Simulation summary

Nb4NiInC2 [P-6m2, No. 187] / DFT-r2SCAN / first-neighbor distance r(Nb–C): 2.19 angstrom / first-neighbor distance r(Nb–Ni): 2.65 angstrom / first-neighbor distance r(Nb–In): 3.03 angstrom
BiPd2F8 [C2/m] / r2SCAN+rVV10 / N(EF) with SOC: 0.11 per eV per atom
YB6 [Pm-3m] / DFT-r2SCAN / yttrium electric field gradient (Vzz): 0.00 ×10²¹ V/m² / boron electric field gradient (Vzz): -1.19 ×10²¹ V/m² / ηQ(B): 0.00 / absolute value of eQV_zz/h at the boron nucleus: 1.17 MHz / maximum boron nuclear quadrupole resonance (NQR) frequency: 0.585 MHz
Na3MgMn2O6 [P1] / r2SCAN+U / average volume per atom: 10 Å³ per atom
Y6Au2S [P21/c, No. 14] / DFT-r2SCAN / total spin moment M_spin with spin–orbit coupling (SOC): 1.40 μB per formula unit
FePd6Cu3 [P21/m] / DFT-r2SCAN / first-neighbor distance r(Fe–Pd): 2.51 angstrom / first-neighbor distance r(Pd–Cu): 2.55 angstrom / smallest palladium–palladium separation d_min: 2.69 angstrom
Y3CoNi3 [C2/m, No. 12] / DFT-r2SCAN / net spin moment: 0.0 μB/atom
MoPd6Sn [P4/mmm, No. 123] / DFT-r2SCAN / volume-specific absorption cross-section σ_abs/V of a small sphere in H₂O (400–700 nm): 11 μm²/μm³ / volume-specific absorption cross-section σ_abs/V of a small sphere in H₂O (700–1350 nm): 3.3 μm²/μm³
La2ScRhO6 [P21/c, No. 14] / DFT-r2SCAN / splitting of the top two valence bands: 0.00 eV
Fe5P6TeO24 [P1, No. 1] / r2SCAN+U / energy separation between the spin-up and spin-down valence band maxima: 0.34 eV / conduction band edge splitting ΔEc between spin channels: 1.58 eV
CsCaPuBr6 [P-31c, No. 163] / r2SCAN+U / energy separation between the spin-up and spin-down valence band maxima: 1.20 eV / conduction band edge splitting ΔEc between spin channels: 1.71 eV
LaBiO3 [Pnma] / DFT-r2SCAN / lanthanum electric field gradient (Vzz): 6.69 ×10²¹ V/m² / ηQ(La): 0.76 / absolute value of eQV_zz/h at the lanthanum nucleus: 33.3 MHz / maximum lanthanum nuclear quadrupole resonance (NQR) frequency: 6.70 MHz / bismuth electric field gradient (Vzz): -29.1 ×10²¹ V/m² / ηQ(Bi): 0.79
V4Cr3Ir [P4/mmm, No. 123] / DFT-r2SCAN / electron occupation of the 3d subshell per vanadium atom: 3.9 / mean energy of the filled vanadium 3d states measured from the Fermi level: -1.97 eV / electron occupation of the 3d subshell per chromium atom: 5.2 / mean energy of the filled chromium 3d states measured from the Fermi level: -1.84 eV / electron occupation of the 5d subshell per iridium atom: 7.8 / mean energy of the filled iridium 5d states measured from the Fermi level: -4.23 eV
Ca2Pd2AgIn5 [P4/mbm, No. 127] / DFT-r2SCAN / ωp: 4.92 eV / Fermi velocity vF (rms): 7.10 ×10⁵ m/s / ρλ: 15.5 ×10⁻¹⁶ Ω m² / min. plasma freq.: 4.51 eV / ωp,max: 5.65 eV / ρ × λ (best axis): 11.9 ×10⁻¹⁶ Ω m²
Ti3WIr2 [P4/mmm, No. 123] / DFT-r2SCAN / ρλ product along the least favorable axis: 28.5 ×10⁻¹⁶ Ω m²
K2UO3S [Immm] / r2SCAN shifted to the HSE06 gap / E_onset (direct absorption, α = 1/μm): 3.12 eV / theoretical absorption onset relative to the band gap: 0.00 eV / E_onset (direct absorption, α = 10/μm): 3.25 eV / absorption coefficient at 589 nm from direct transitions: 0.00 per μm / η_max of an ideal 0.5 μm thick solar cell (direct transitions only): 3.3 %
Ti4VRu5 [P4/mmm, No. 123] / DFT-r2SCAN / vanadium electric field gradient (Vzz): -1.76 ×10²¹ V/m² / ηQ(V): 0.37 / absolute value of eQV_zz/h at the vanadium nucleus: 2.21 MHz / maximum vanadium nuclear quadrupole resonance (NQR) frequency: 0.468 MHz
Tl3NbO4 [Imm2] / DFT-r2SCAN / first-neighbor distance r(Nb–O): 1.84 angstrom / first-neighbor distance r(Tl–O): 2.44 angstrom
potassium chromite (KCrO2) [P63/mmc, No. 194] / DFT-HSE06 / theoretical bandgap: 4.9 eV
SrAg4Sn2 [P42/mnm, No. 136] / DFT-r2SCAN / tin electric field gradient (Vzz): -9.21 ×10²¹ V/m² / ηQ(Sn): 0.75
Mg3Pt12Si [P4/mmm, No. 123] / DFT-r2SCAN / smallest platinum–platinum separation d_min: 2.72 angstrom / first-neighbor distance r(Pt–Si): 2.72 angstrom / first-neighbor distance r(Mg–Pt): 2.77 angstrom
Zr2Cu3Zn9 [Cmcm, No. 63] / DFT-r2SCAN / average QTAIM atomic volume of Zr: 15.4 Å^3 / average QTAIM atomic volume of Cu: 14.1 Å^3 / average QTAIM atomic volume of Zn: 14.4 Å^3
ThVO4F [C2/m, No. 12] / DFT-r2SCAN / Bader partial charge averaged over Th sites: 2.94 e / Bader partial charge averaged over V sites: 2.30 e / Bader partial charge averaged over O sites: -1.11 e / Bader partial charge averaged over F sites: -0.78 e
Ca2PtAg [P21/m] / DFT-r2SCAN / first-neighbor distance r(Pt–Ag): 2.80 angstrom / first-neighbor distance r(Ca–Pt): 3.03 angstrom